Calculated properties

Q: What does revTPSS give for Mn substituting for Cd in CdHgS2 (space group Cm) (under +0.8% of biaxial strain in the (10-10) plane, 25% Mn)?
A: The net spin moment of the cell is 5 μB and the largest spin moment on one atom is 4.215 μB.

Task: estimate the rev-vdW-DF2 result for a sheet of NiClI (space group R3m) (2 layers).
Answer: largest spin moment on one atom 1.284 μB

Q: What does WC give for LiIO₃ (101̄0) (space group P6₃) (18.7 Å film)?
A: The electron affinity is 3.36 eV.

Task: estimate the DFT (PBEsol) result for vanadium incorporated on the Nb sublattice in NbCo₂ (space group Fd3̄m) (1 in 8).
Answer: density of states within about 0.4 eV of the Fermi level 1.528 states/eV per atom, spin polarisation near the Fermi level 1.14 % and largest spin moment on one atom 0.561 μB

Task: estimate the r2SCAN meta-GGA result for a neutral vacant C site (Va_C) (next to 6 Hf) in HfTaC₂ (space group R3̄m) (32-atom cell).
Answer: mean outward shift of the defect site's first shell of neighbours 0.058 Å and largest shift of a host atom 0.058 Å

Task: estimate the DFT (PBEsol) result for TiNbC₂ (110) (space group P4/mmm) (8.8 Å film).
Answer: surface energy 1.67 J/m²

Task: estimate the HSE06@PBE result for InGaO₃ (space group R3c).
Answer: theoretical band gap 3.33 eV
As measured, InGaO3 (β-Ga2O3 type, C2/m) has a band gap of 3.3 eV (approximate).

Task: estimate the r2SCAN meta-GGA result for a neutral interstitial H atom (Hᵢ) in GaAs (space group Cmc2₁) (under +1% of biaxial strain in the (10-10) plane, 32-atom cell).
Answer: theoretical widest gap near the Fermi level 0.799 eV and theoretical gap between filled and empty levels 0.000 eV
Experimentally, undoped GaAs (cubic, F-43m) has a band gap of 1.35 eV.

Task: estimate the DFT (PBE) result for zinc blende Sn₀.₅Ge₀.₅ (110) (6.6 Å film, hydrogen-capped).
Answer: electron affinity 3.82 eV

Q: What does AM05 give for ordered In₀.₈Ga₀.₂P₀.₂As₀.₈ (100) (space group I4̄m2) (6.3 Å film)?
A: The ionization potential is 4.78 eV.

Task: estimate the DFT (PBEsol) result for ordered Al₀.₇₅Ga₀.₂₅P₀.₇₅As₀.₂₅ (space group Amm2) (remark: doubtful).
Answer: static dielectric constant 11.4

Task: estimate the DFT (PBEsol) result for B₄N₂AsP (space group Pm).
Answer: theoretical band gap 0.00 eV

Task: estimate the DFT (PBE) result for ordered Sr₀.₅Ca₀.₅MgO₄ (space group P1̄).
Answer: volume 12.1 Å³ per atom

Q: What does DFT (PBE) give for a neutral Zn vacancy in ZnSiO3 (space group R32) (40-atom cell)?
A: The net spin moment of the cell is 1.946 μB and the largest spin moment on one atom is 0.193 μB.

Q: What does DFT (PBEsol) give for the (101) surface of MoCo (space group P4/mmm) (4.3 Å film)?
A: The mean distance to the nearest neighbour is 2.434 Å, the distance between the film's outermost nuclei is 1.971 Å and the shortest distance between two atoms is 2.434 Å.

Task: estimate the PBE+D3(BJ) result for a neutral vacant Cd site (Va_Cd) (site 1 of 5) in Cd₅HgS₅Se (space group P3m1) (36-atom cell).
Answer: theoretical widest gap near the Fermi level 0.810 eV and theoretical gap between filled and empty levels 0.000 eV

Task: estimate the optB88-vdW result for a neutral vacant Sr site (Va_Sr) in SrAu₂O₄ (space group I4₁/a) (28-atom cell).
Answer: net spin moment of the cell 2 μB and largest spin moment on one atom 0.127 μB

Task: estimate the vdW-DF-C09 result for NiSi (100) (space group Pmmn) (5.9 Å film).
Answer: work function 4.79 eV
Measurements on NiSi (Pnma) find a work function of 4.82 eV.

Q: What does DFT (PBEsol) give for δ-Al3Ni2 (space group P-3m1)?
A: The volume is 13.5 Å³ per atom.

Q: What does revPBE+D3(BJ) give for LiSbSe₂ (010) (space group P2₁/m) (8.6 Å film) (remark: doubtful: it includes the strain energy of another functional's geometry)?
A: The surface energy is 0.45 J/m².

Q: What does DFT (PBE) give for Mg incorporated on the Li sublattice (Mg_Li) in ordered Na₀.₅Li₀.₅C (space group Imm2) (1 in 8)?
A: The substitution energy is 1.19 eV.

Task: estimate the AM05 result for Bi incorporated on the Te sublattice (Bi_Te) in a sheet of GaTe (1 in 18).
Answer: work function 4.88 eV

Q: What does r2SCAN meta-GGA give for a (001)-oriented film of LuS (about 11 Å thick)?
A: The work function is 2.56 eV.

Task: estimate the HSE06 hybrid DFT result for Ge (space group P3̄m1) (under +1.5% of biaxial strain in the (0001) plane) (remark: doubtful: the step to a band edge, which was taken from another method's bands, may not hold here).
Answer: theoretical gap between filled and empty levels 0.000 eV

Q: What does PET-OMat-S (machine-learned potential) give for Sb incorporated on the Nb sublattice (Sb_Nb) (site 1 of 2) in NbSiC₂ (space group P3m1) (1 in 8)?
A: The substitution energy is 2.93 eV.

Task: estimate the DFT (PBEsol) result for GaLuO₃ (space group Cm).
Answer: volume 12.3 Å³ per atom

Task: estimate the PBE+D3(BJ) result for Al₂O₃ (112̄0) (space group R3̄) (7.3 Å film).
Answer: ionization potential 7.26 eV

Task: estimate the PBE+SOC result for beta-Sn.
Answer: density of states within about 0.2 eV of the Fermi level 0.434 states/eV per atom and mean Fermi velocity 13.31 10⁵ m/s

Task: estimate the DFT (PBEsol) result for a neutral vacant N site (Va_N) (next to 2 Hf and 4 Zr) in ordered Hf₀.₂₅Zr₀.₇₅N (space group P1̄) (32-atom cell).
Answer: mean outward shift of the defect site's first shell of neighbours 0.058 Å and largest shift of a host atom 0.072 Å

Task: estimate the r2SCAN meta-GGA result for In5GaSb3As3 (space group Cm).
Answer: mean distance from As to its 4 nearest neighbours 2.648 Å and mean distance from Sb to its 4 nearest neighbours 2.782 Å

Task: estimate the PET-OMAD-S (machine-learned potential) result for a sheet of 1T-PtSe2 (space group P-3m1) (1 layer) (remark: doubtful: it includes the strain energy of another functional's geometry).
Answer: formation energy -0.37 eV per atom

Task: estimate the r2SCAN meta-GGA result for ordered Hf₀.₇₅Zr₀.₂₅SiSe₀.₅S₀.₅ (space group I4mm).
Answer: formation energy -1.20 eV per atom